Compound & System & Functional & Remark & Result \\
\hline
aqueous cleavage of the Si-P bond of SiH2(OH)-PH2 (a cluster model of phosphorus-doped silicon) by water (helped by NH3) & associative pathway, 3 additional explicit waters, etchant concentration 1 mol/L & ωB97M-V/SMD//B3LYP-D4 & this method missed its lab check; the change with temperature is unreliable & Gibbs energy barrier at 80 °C (largest rise from the reactants or any minimum reached first) 62.6 kJ/mol; log10 of the Eyring rate per bond in s⁻¹ (80 °C, 1 mol/L of etchant) 3.6 \\
aqueous oxidation of the Si-Si bond of Si(OH)3-SiH2CH3 (a cluster model of carbon-doped silicon) by peracetic acid & 1 M etchant, +3 explicit H2O, multi-step oxidation & ωB97M-V/SMD//B3LYP-D4 & this method missed its lab check; the change with temperature is unreliable & Gibbs energy barrier at 80 °C (largest rise from the reactants or any minimum reached first) 84.4 kJ/mol; log10 of the Eyring rate per bond in s⁻¹ (80 °C, 1 mol/L of etchant) 0.4 \\
H$_{3}$PO$_{4}$-assisted hydrolysis of the Si–N bond in the silicon nitride cluster model Si(OH)$_{3}$-NHSiF$_{3}$ in aqueous solution & associative pathway, 3 additional explicit waters, etchant concentration 1 mol/L & ωB97M-V/SMD//B3LYP-D4 & this method missed its lab check; the change with temperature is unreliable; ωB97M-V's Si-N barriers are far below those from measured etch rates & Gibbs energy barrier at 80 °C (largest rise from the reactants or any minimum reached first) 88.4 kJ/mol; log10 of the Eyring rate per bond in s⁻¹ (80 °C, 1 mol/L of etchant) -0.2; Gibbs energy barrier at 160 °C (largest rise from the reactants or any minimum reached first) 106.5 kJ/mol; log10 of the Eyring rate per bond in s⁻¹ (160 °C, 1 mol/L of etchant) 0.1 \\
the aqueous cleavage of the Si-N bond of Si(NH2)(OH)2-N(SiH3)2 (a cluster model of silicon nitride) by H2F3⁻ & 3 further explicit waters, etchant at 1 mol/L, associative path & ωB97M-V/SMD//B3LYP-D4 & this method missed its lab check; the change with temperature is unreliable; probably overstates the barrier, as another protonated group would leave first; ωB97M-V's Si-N barriers are far below those from measured etch rates & Gibbs energy barrier at 80 °C (largest rise from the reactants or any minimum reached first, even off the path) 34.0 kJ/mol; log10 of the Eyring rate per bond in s⁻¹ (80 °C, 1 mol/L of etchant) 7.8 \\
aqueous oxidation of the Ge-H bond of Ge(SiH$_{3}$)$_{3}$-H (a SiGe cluster model) by H$_{2}$O$_{2}$ with HF & +3 explicit H2O, [preassociated etchant] = 1 M, one-step oxidation & ωB97M-V/SMD//B3LYP-D4 & this method missed its lab check; the change with temperature is unreliable; B3LYP-D4 and ωB97M-V disagree, so the saddle may be misplaced; probably too high, as this functional overestimates saddles with a long O-O bond; ωB97M-V's barriers for Ge and SiGe are far above those from measured etch rates & Gibbs energy barrier at 80 °C (largest rise from the reactants or any minimum reached first) 155.9 kJ/mol; log10 of the Eyring rate per bond in s⁻¹ (80 °C, 1 mol/L of preassociated etchant) -10.2 \\
the aqueous cleavage of the Si-O bond of SiF3-OAl(OH)3⁻ (a cluster model of a silicate of Al) by HF2⁻ & 3 further explicit waters, etchant at 1 mol/L, associative path & ωB97M-V/SMD//B3LYP-D4 & this method missed its lab check; the change with temperature is unreliable; continuum solvation is poor at so high a charge; another path, with a much lower barrier, may be taken instead; the metal has fewer neighbors than in many solids, so may react far more easily than its film; the metal may hold too few waters; forms with a further bridge, which can be much lower, were left out & Gibbs energy barrier at 80 °C (largest rise from the reactants or any minimum reached first) 47.9 kJ/mol; log10 of the Eyring rate per bond in s⁻¹ (80 °C, 1 mol/L of etchant) 5.8 \\
H$_{3}$PO$_{4}$-induced splitting of Ge(OH)$_{3}$-OGe(OH)$_{3}$ (GeO$_{2}$ model cluster) at its Ge–O bond under aqueous conditions & no additional explicit waters, 1 M etchant, associative pathway & ωB97M-V/SMD//B3LYP-D4 & this method missed its lab check; the change with temperature is unreliable & Gibbs energy barrier at 80 °C (largest rise from the reactants or any minimum reached first) 36.4 kJ/mol; log10 of the Eyring rate per bond in s⁻¹ (80 °C, 1 mol/L of etchant) 7.5; Gibbs energy barrier at 160 °C (largest rise from the reactants or any minimum reached first) 51.9 kJ/mol; log10 of the Eyring rate per bond in s⁻¹ (160 °C, 1 mol/L of etchant) 6.7 \\
breaking of the Al-N bond in a cluster model of AlN, AlCl₂(H₂O)-NH₂, on reaction with H₃PO₄ in the aqueous phase & 3 further explicit waters, etchant at 1 mol/L, a path on which the metal first binds the new group & ωB97M-V/SMD//B3LYP-D4 & this method missed its lab check; the change with temperature is unreliable; the metal has fewer neighbors than in many solids, so may react far more easily than its film; the metal may hold too few waters; ωB97M-V's barriers on metals are below measured ones & Gibbs energy barrier at 80 °C (largest rise from the reactants or any minimum reached first) 64.9 kJ/mol; log10 of the Eyring rate per bond in s⁻¹ (80 °C, 1 mol/L of etchant) 3.3; Gibbs energy barrier at 160 °C (largest rise from the reactants or any minimum reached first) 65.5 kJ/mol; log10 of the Eyring rate per bond in s⁻¹ (160 °C, 1 mol/L of etchant) 5.1 \\
Si-N bond breaking by H2O, with assistance from H$_{3}$PO$_{4}$, in the water-solvated Si(OH)$_{3}$-NHSi(CH$_{3}$)$_{3}$ cluster model of SiCN & associative pathway, 3 additional explicit waters, etchant concentration 1 mol/L & ωB97M-V/SMD//B3LYP-D4 & this method missed its lab check; the change with temperature is unreliable; ωB97M-V's Si-N barriers are far below those from measured etch rates & Gibbs energy barrier at 80 °C (largest rise from the reactants or any minimum reached first) 41.4 kJ/mol; log10 of the Eyring rate per bond in s⁻¹ (80 °C, 1 mol/L of etchant) 6.7; Gibbs energy barrier at 160 °C (largest rise from the reactants or any minimum reached first) 59.2 kJ/mol; log10 of the Eyring rate per bond in s⁻¹ (160 °C, 1 mol/L of etchant) 5.8 \\
cleavage of the Ge–Ge bond in the Ge cluster model GeH$_{2}$(GeH$_{3}$)-GeH$_{3}$ by aqueous HF$_{2}$⁻ & reactants plus 4 explicit H2O, etchant conc. 1 M, direct non-adduct route & ωB97M-V/SMD//B3LYP-D4 & this method missed its lab check; the change with temperature is unreliable; rough, as its top isn't a saddle; ωB97M-V's barriers for Ge and SiGe are far above those from measured etch rates & Gibbs energy barrier at 80 °C (largest rise from the reactants or any minimum reached first) 151.7 kJ/mol; log10 of the Eyring rate per bond in s⁻¹ (80 °C, 1 mol/L of etchant) -9.6 \\